* W2RuCo3 [R-3m]: PBEsol (remark: doubtful: two programs disagree under PBEsol) highest spin moment of any atom 0.189 μ_B
* InSnAs [I4mm]: PBEsol bulk modulus K 47 GPa